{"compound": "amorphous InGaZnO4", "system": "O atom (bonded to 1 In, 1 Ga and 1 Zn; 3.80 Å from the defect) at an O vacancy (charge +2; the missing O was bonded to 1 In, 2 Ga and 1 Zn; nearest metals Ga at 2.3 Å, In at 2.4 Å, Ga at 2.5 Å, Ga at 2.8 Å and Zn at 2.9 Å)", "method": "r²SCAN", "remark": "not checked against measurements; a learned potential made the glass; without the cell's charged background, about 0.2 eV higher per unit of positive charge; with the core hole its sign may differ", "initial-state contribution to the O 1s binding energy shift from the average over O atoms in the defect-free film [eV]": -0.02, "initial-state chemical shift of the O 1s XPS binding energy from the same atom's defect-free value [eV]": 0.15}
{"compound": "amorphous In-Ga-Zn oxide (In:Ga:Zn = 4:1:1)", "system": "O atom (bonded to 2 In, 1 Ga and 1 Zn; 2.94 Å from the defect) at an O vacancy (charge +2; the missing O was bonded to 2 In, 1 Ga and 1 Zn; nearest metals Ga at 2.3 Å, In at 2.3 Å, In at 2.5 Å, Zn at 2.7 Å and In at 3.6 Å)", "method": "r²SCAN", "remark": "not checked against measurements; a learned potential made the glass; includes a lasting rearrangement of the glass; without the cell's charged background, about 0.2 eV higher per unit of positive charge; with the core hole its sign may differ", "initial-state contribution to the O 1s binding energy shift from the average over O atoms in the defect-free film [eV]": 0.45, "initial-state chemical shift of the O 1s XPS binding energy from the same atom's defect-free value [eV]": -0.11}
{"compound": "amorphous oxide with a metal composition of In:Ga:Zn = 3:1:2", "system": "O atom (bonded to 4 In; 3.14 Å from the defect) at an O vacancy (charge +2; the missing O was bonded to 3 In and 1 Zn; nearest metals In at 2.4 Å, In at 2.5 Å, In at 2.6 Å, Zn at 2.8 Å and In at 3.5 Å)", "method": "r²SCAN", "remark": "not checked against measurements; a learned potential made the glass; without the cell's charged background, about 0.2 eV higher per unit of positive charge; with the core hole its sign may differ", "initial-state contribution to the O 1s binding energy shift from the average over O atoms in the defect-free film [eV]": 0.08, "initial-state chemical shift of the O 1s XPS binding energy from the same atom's defect-free value [eV]": 0.06}
{"compound": "amorphous Ga-Zn oxide (Ga:Zn = 1:5)", "system": "O atom (bonded to 4 Zn; 3.06 Å from the defect) at interstitial H (charge +1; as a hydroxyl; nearest metals Zn at 2.4 Å, Zn at 2.6 Å, Zn at 2.6 Å, Zn at 2.6 Å and Zn at 2.7 Å)", "method": "r²SCAN", "remark": "not checked against measurements; a learned potential made the glass; without the cell's charged background, about 0.2 eV higher per unit of positive charge; with the core hole its sign may differ", "initial-state contribution to the O 1s binding energy shift from the average over O atoms in the defect-free film [eV]": 0.69, "initial-state chemical shift of the O 1s XPS binding energy from the same atom's defect-free value [eV]": 0.13}